DFT results

Task: estimate the r²SCAN+rVV10 result for a top Mg atom (originally bonded to 5 Cl) carrying 2 NH2 (the surface has 2 Cl fewer) on MgCl2 (10-14) (1.56 nm² supercell).
Answer: Bader charge of the Mg atom 1.73 e, total Bader charge of the ligands -1.65 e, outward displacement of the Mg atom -0.07 Å, length of the Mg atom's shortest bond to the surface 2.45 Å and number of the Mg atom's remaining bonds to the surface 3

Q: What does r2SCAN meta-GGA give for the point defect Mg_{i} in cubic Y2O3 (Ia-3) (remark: this charge state isn't settled)?
A: The Bader charge of the Mg atom (defect charge +2) is 1.70 e and the Bader charge of the Mg atom (defect charge 0) is 1.70 e.

Task: estimate the r²SCAN+rVV10 result for a neutral Mg atom on Ga's site in H-covered 2×2 GaN(0001) with adsorbed N adatoms (1.05 nm² supercell) (remark: the dopant has lost some of that site's bonds; the polar slab has an unscreened field).
Answer: Bader charge of the Mg atom (in the top atomic layer (a site that bears an adatom)) 1.70 e

Q: What does r2SCAN meta-GGA give for the point defect Mg_{Y} in Y3Al5O12 garnet?
A: The Bader charge of the Mg atom (defect charge +1) is 1.78 e and the Bader charge of the Mg atom (defect charge -1) is 1.78 e.

Task: estimate the r²SCAN+rVV10 result for a top Mg atom (originally bonded to 5 O) carrying 2 acnac (the surface has 2 H on its O atoms; acnac = 4-iminopent-2-en-2-olate) on bare MgO(100) surface (1.41 nm² supercell).
Answer: Bader charge of the Mg atom 1.74 e, total Bader charge of the ligands -1.86 e, outward displacement of the Mg atom 2.11 Å, length of the Mg atom's shortest bond to the surface 1.96 Å and number of the Mg atom's remaining bonds to the surface 1

Q: What does r2SCAN meta-GGA give for the point defect Mg_{Hf} in monoclinic HfO2 (P21/c)?
A: The Bader charge of the Mg atom (defect charge 0) is 1.78 e and the Bader charge of the Mg atom (defect charge -2) is 1.78 e.

Q: What does r²SCAN+rVV10 give for the point defect Mg_{i} in hexagonal MoTe2?
A: The Bader charge of the Mg atom (defect charge +2) is 1.62 e, the Bader charge of the Mg atom (defect charge +1) is 1.57 e and the Bader charge of the Mg atom (defect charge 0) is 1.53 e.

Q: What does r2SCAN meta-GGA give for interstitial Mg in 3C-SiC (F-43m)?
A: The Bader charge of the Mg atom (defect charge +2) is 1.63 e.

Q: What does r2SCAN meta-GGA give for Mg on Hf's site in HfZrO4 (P-1) (an ordered alloy) (remark: this charge state isn't settled)?
A: The Bader charge of the Mg atom (defect charge +1) is 1.77 e.

Q: What does r2SCAN meta-GGA give for Mg on Si's site in diamond cubic Si (Fd-3m) (remark: this charge state isn't settled; may be far off, from a poor partition)?
A: The Bader charge of the Mg atom (defect charge +1) is 1.48 e, the Bader charge of the Mg atom (defect charge -1) is 1.51 e and the Bader charge of the Mg atom (defect charge -2) is 1.53 e.